Computed values

PET-MAD-S 1.6 (machine-learned potential) run on Ta₂TiMoP₄ (space group P3m1, no. 156) finished: formation energy per atom = -0.99 eV/atom
BEEF-vdW run on MgZnSeS (space group Cc) finished: formation energy per atom = -1.09 eV/atom
DFT (LDA) run on YPtAu₂ (space group I4/mmm, no. 139) (remark: doubtful: it includes the strain energy of another functional's geometry) finished: formation energy per atom = -0.80 eV/atom
RPA@r²SCAN run on Ga₃SiCN₃ (space group Pm, no. 6) finished: formation energy per atom = -0.59 eV/atom
DFT (PBEsol) run on dicalcium stannate (space group Pbam, no. 55) finished: formation energy per atom = -2.58 eV/atom
DFT (r2SCAN) run on AgAlSn (space group F-43m) finished: formation energy per atom = 0.11 eV/atom
hybrid DFT (HSE06) run on barium diazenide (space group C2/c, no. 15) finished: formation energy per atom = -0.40 eV/atom; vs experimental value: formation enthalpy -41 kcal/mol (298 K)
DFT (PBEsol) run on LaY₃Se₆ (space group Fdd2, no. 43) finished: formation energy per atom = -1.89 eV/atom
hybrid DFT (HSE06) run on FeIrSi₈ (space group Cmmm, no. 65) finished: formation energy per atom = -0.09 eV/atom
hybrid DFT (HSE06) run on TaRuPtCu (space group Pmmm) finished: formation energy per atom = -0.49 eV/atom
DFT (PBEsol) run on W₂CGe (space group R3m, no. 160) finished: formation energy per atom = 0.12 eV/atom
DFT (PBEsol) run on HfPdCu4 (space group F-43m) finished: formation energy per atom = -0.34 eV/atom
PET-OMat-S (machine-learned potential) run on ordered ScTe₀.₅Se₀.₅ (space group R3m, no. 160) finished: formation energy per atom = -1.39 eV/atom
PET-OMat-S (machine-learned potential) run on ScAgS2 (space group P3m1) finished: formation energy per atom = -1.22 eV/atom
DFT (PBEsol) run on NaOsF₆ (space group R3̄m, no. 166) finished: formation energy per atom = -2.06 eV/atom
DFT (PBEsol) run on Be₂ZnAs₂ (space group P3m1, no. 156) finished: formation energy per atom = 0.04 eV/atom
DFT (PBEsol) run on Cs₂MnI₅Br (space group I4mm, no. 107) finished: formation energy per atom = -1.12 eV/atom
optB88-vdW run on In2Al2AsBi3 (space group P3m1) finished: formation energy per atom = -0.05 eV/atom
MACE-MPA-0 (machine-learned potential) run on K₂AcLaSe₄ (space group P2/m, no. 10) finished: formation energy per atom = -1.83 eV/atom
PET-OMat-S (machine-learned potential) run on La₂CoSn (space group R3m, no. 160) finished: formation energy per atom = -0.30 eV/atom
MACE-MPA-0 (machine-learned potential) run on Ti₅Ru₄Al (space group P4/mmm, no. 123) finished: formation energy per atom = -0.67 eV/atom
r²SCAN+D3(BJ)-ATM run on Po₃TeCl₄ (space group Cm, no. 8) finished: formation energy per atom = -0.54 eV/atom
PBEsol+D3(BJ) run on Al₂TeSSe (space group Cc, no. 9) finished: formation energy per atom = -0.71 eV/atom
DFT (LDA) run on PdCuS₂ (space group Pmna, no. 53) (remark: doubtful: it includes the strain energy of another functional's geometry) finished: formation energy per atom = -0.35 eV/atom